- Y2InTaO7 [Ama2]: DFT (PBEsol) lowest optical-branch frequency at the BZ center (negative for an imaginary mode) 52.92 cm-1, mean electronic dielectric constant ε_∞ 4.841, directionally averaged long-wavelength refractive index 2.200